DFT results

formula; space group; case; functional; remark; result
bare Ru(0001); -; full inhibitor layer of butylamine (bound by BuNH2 → C4H10N* + ½ H2), 1.57 nm² cell, 2.5 molecules per nm²; optB88-vdW//r²SCAN+rVV10; r2SCAN+rVV10 missed its lab check on layers' densities and losses; "mean reaction energy, ΔE_rxn, per molecule -0.96 eV; energy change on re-adsorption of the most loosely bound inhibitor molecule -0.79 eV"
the aqueous cleavage of the Si-C bond of Si(OH)3-CH3 (a cluster model of a low-k organosilicate) by acid hydrolysis with H3O⁺; -; 3 further explicit waters, etchant at 1 mol/L, dissociative path; PBE0-D3(BJ)/SMD//B3LYP-D4; "this method missed its lab check; probably too high, as the hydronium must stay beside the bond"; "Gibbs energy of activation at 25 °C taken as the largest increase from the reactants or any preceding minimum 168.1 kJ mol⁻¹; log10 of the Eyring rate constant per bond (s⁻¹) at 25 °C and 1 M etchant -16.7"
InGaZnO4; P2/m; Mn on Ga's site, Ga and Zn ordered in rows, charge +1, spin 3/2, about Cs symmetry, nucleus: In with 6 O at 2.13 to 2.26 Å, 3.62 Å from the atom with the most spin, mean of 2 alike; DFT-HSE06; the isotropic part lacks core polarization; "principal ¹¹⁵In hyperfine coupling constant of smallest magnitude 8.22 MHz; principal ¹¹⁵In hyperfine coupling constant of intermediate magnitude 8.30 MHz; ¹¹⁵In hyperfine A-tensor eigenvalue with the largest absolute value 11.0 MHz"
electron-impact fragmentation of RuCl2(CO) gas into the cation RuCl(CO)⁺ and the atomic anion Cl⁻; -; -; r²SCAN-D4//ωB97X-D3(BJ); not checked against measurements; Eth (thermochemical, 0 K) 8.59 eV
TlCuSe2; No. 122; r2SCAN-relaxed structure; r²SCAN + Boltzmann transport with a constant mean free path; "not checked against measurements; its Fermi surface is small, so slight doping could change this greatly; it has a gap, or nearly one, in some functional, so may be no metal"; "transverse orbital magnetoresistance Δρ/ρ at Bλ = 100 T nm (averaged over three axes) 7.3 %; transverse orbital magnetoresistance Δρ/ρ at Bλ = 1000 T nm (averaged over three axes) 290 %; three-axis-averaged longitudinal orbital magnetoresistance at Bλ = 100 T·nm 1.6 %; three-axis-averaged longitudinal orbital magnetoresistance at Bλ = 1000 T·nm 12 %"
β-Si3N4; P63/m; vacancy of N, charge 0, spin 1/2, on the N site with 3 Si at a mean 1.73 Å, about Cs symmetry, nucleus: N with 3 Si at 1.73 Å, 4.37 Å from the atom with the most spin, mean of 2 alike; DFT-HSE06; -; "¹⁴N isotropic hyperfine coupling constant 2.15 MHz; ¹⁴N anisotropic hyperfine constant b (A∥ = a + 2b) 0.26 MHz; ¹⁴N quadrupole coupling constant e²qQ/h -2.35 MHz; nuclear quadrupole coupling asymmetry η 0.11; net spin within the atom's Voronoi cell 0.005 electrons; integrated s spin density inside the atomic PAW sphere 0.001 electrons"
the gas-phase dissociative ionization e⁻ + TaO2Cl → TaOCl⁺ + O + 2 e⁻; -; -; ωB97M-V//ωB97X-D3(BJ); not checked against measurements; Eth (thermochemical, 0 K) 14.82 eV
a free-standing (112) film of 8 cation layers cut from tetragonal (P42/nmc) HfO2; -; indexed on a 3.6 × 3.6 × 5.2 Å cell, with 2 × (O replaced by 2 F) on each face per 36 Å² cell; r²SCAN+rVV10; "not checked against measurements; it may have no barrier to the lower form; only metastable"; "average bond length in cation layer 7 from the surface with the higher vacuum level 2.130 angstrom; average bond length in cation layer 8 from the surface with the higher vacuum level 2.015 angstrom"
the reaction MoOCl2* → MoCl2* + O* on Mo(111); -; -; rev-vdW-DF2; this method puts whole depositions too far uphill; reaction energy E_rxn, non-interacting separate adsorbates 0.01 eV
Hf2CuSi4; No. 63; r²SCAN meta-GGA geometry, axes labelled b, a, c from longest to shortest; HSE06 + Boltzmann transport with a constant mean free path; "the same calculation in r2SCAN missed its lab check; so anisotropic that a polycrystal's value can lie far from the mean"; "single-band carrier concentration at 295 K from the absolute value of the mean RH 1.01 ×10²² cm⁻³; μH/λ at 295 K (mean free path λ in nm) 2.68 cm²/(V s)"
CH3NC(CH3)NCH on the Al/Co-terminated (110) surface of CoAl; -; -; rev-vdW-DF2; -; "total net Bader charge summed over the adsorbate atoms -1.28 e; adsorption-induced work function shift Δφ for a surface area of 0.91 nm² per adsorbate -1.49 eV; upper end of the adsorbate's harmonic vibrational spectrum 3063 1/cm"
(101)-oriented α-cristobalite SiO2 with a single-silanol surface concentration of 4.9 × 10¹⁴ cm⁻²; -; "C atom (in C4H11O2Si; bonded to 2 H and 2 C) of the adsorbed product of the step O-Si(nPr)(OMe)2* + H2O → O-Si(nPr)(OH)(OMe)* + MeOH (earlier: Si(nPr)(OMe)3 binds at O-H and loses OMe as MeOH), surface coverage 0.61 nm⁻²"; r²SCAN ΔSCF on r²SCAN+rVV10 geometries; "its lab check passed, but had no case like this; the product may have lower forms"; C 1s XPS peak position on a binding-energy scale zeroed at the adsorbate-free surface's vacuum level and calibrated with one measured line 290.39 eV
a shorted capacitor of polar (Pca21) Hf0.5Zr0.5O2 (001) between Mo-ended MoN(0001) electrodes; -; 8 cation planes thick, ordered alloy, NiAs-type MoN strained to fit the film, abrupt single-domain model, polarization counted from cubic fluorite, planes counted from the interface that the polarization points away from; r²SCAN+rVV10; "not checked against measurements; the electrode is strained by up to 8.1%"; "layer-projected DOS at the Fermi energy, cation layer 7 0.0056 per eV per cation; layer-projected DOS at the Fermi energy, cation layer 8 0.15 per eV per cation"
interstitial Cd in a-SiCN:H with 39 at.% H; -; EF = E_CBM − Eg/2; DFT-r2SCAN; "not checked against measurements; the glass is a bond-switching model; no lower charge was tried"; lowest-energy charge state 0.00 e
otherwise clean Si(001)-2×1 with an in-plane strain of +1.5%; -; "reaction BH2* → BH* + H* (decomposition of an adsorbed fragment; the group's H moves to a surface Si atom that is three or more bonds from its site, and its B atom bonds to a surface Si atom that is two bonds from its site) at the two atoms of one dimer (Si-BH2 and Si-H), 2.44 nm² simulation cell"; RPBE//r²SCAN+rVV10; "not checked against measurements; a bare dimer is flat rather than buckled in some state; on this stretched face a flat dimer may be lower; the surface rearranged as it relaxed"; E_rxn to the product, at the best site located -0.74 eV
TiOF2(OH)2²⁻ ion in water solution; -; square pyramidal, singlet; B3LYP-D4/C-PCM with 12 explicit outer waters; -; "average Ti–F bond length 1.936 angstrom; mean Ti=O distance 1.694 angstrom; mean titanium–oxygen distance for coordinated OH⁻ 1.954 angstrom; H-bond count with outer waters (solute as donor) 1; H-bond count with outer waters (solute as acceptor) 10"
β-LiPb; No. 221; single-crystalline, specularity parameter p = 0, average over crystal orientations; RPBE + a Boltzmann size-effect model; "not checked against measurements; its bulk resistivity comes from a calculation that missed its lab check; the phonons aren't converged; the lattice has imaginary phonons at 295 K in one or more functionals"; "electrical resistivity at T = 295 K for a square cross-section interconnect line with 5 nm width 34.4 μΩ cm; electrical resistivity at T = 295 K for a square cross-section interconnect line with 10 nm width 24.2 μΩ cm; electrical resistivity at T = 295 K for a square cross-section interconnect line with 20 nm width 19.4 μΩ cm; electrical resistivity at T = 295 K for a square cross-section interconnect line with 50 nm width 16.8 μΩ cm"
GaN; No. 186; As substituting for N at an a-type threading edge dislocation (TED), Burgers vector 1/3⟨11-20⟩, line along [0001], glide plane (1-100), core structure: 5/7 ring, one defect per 10.4 Å of line; HSE06 on r²SCAN geometries; the same calculation in r2SCAN missed its lab check in Si; "Eb to the dislocation, attraction positive, EF − E_VBM = 51% of Eg, q = +2 at the core and 0 in the bulk 3.16 eV; defect–dislocation interaction energy at defect charge q = +1, with attraction counted as positive 4.27 eV; defect–dislocation interaction energy at defect charge q = 0, with attraction counted as positive 2.63 eV"
gas-phase dissociation Si(NEt2)(OMe)2 → Si(NEt2)(OMe) + OCH3; -; -; r²SCAN-D4//ωB97X-D3(BJ); not checked against measurements; bond cleavage energy at 0 K 2.81 eV
amorphous Ta2O5 with 4.7 OH per nm²; -; "MoO2Cl2 adsorbed on a full inhibitor layer of bis(dimethylamino)dimethylsilane (bound by SiMe2(NMe2)2 + H* → SiC4H12N* + C2H7N; 3.1 per nm²), less one molecule per cell,, 1.27 nm² cell, gas at 10 Pa"; transition-state theory on rev-vdW-DF2//r²SCAN+rVV10; "not checked against measurements; a better pose may have been missed; one patch of a glass that a learned potential made; the slab has a lower form; with estimated vibrations"; log₁₀ of the equilibrium fractional surface coverage of the undissociated molecule at 400 °C, reactions excluded -10.4
gas-phase reaction TiCl3(OiPr) → TiHCl3 + Me2CO; -; -; CCSD(T)//PBE0-D3(BJ); not checked against measurements; enthalpy of reaction at 298 K 251.7 kJ mol⁻¹
gas-phase dissociative ionization e⁻ + Sb(vinyl) → Sb + C2H3⁺ + 2 e⁻; -; -; CCSD(T)//ωB97X-D3(BJ); not checked against measurements; Eth (thermochemical, 0 K) 11.00 eV
Hf3Ir5B2; No. 127; r2SCAN-relaxed structure; DFT-r2SCAN; -; average carrier speed at the Fermi level 7.93 ×10⁵ m/s
aqueous oxidation of the Si-H bond of Si(OSiH3)3-H (a cluster model of silicon's native oxide) by peracetic acid; -; stepwise oxidative pathway, 1 M etchant, 3 added explicit waters; ωB97M-V/SMD//B3LYP-D4; "this method missed its lab check; in ωB97M-V/SMD it lies below a neighboring minimum, so is no barrier from that side"; free energy of TS1 (Si–O formation with H transfer) relative to the isolated reactants at 25 °C 72.9 kJ mol⁻¹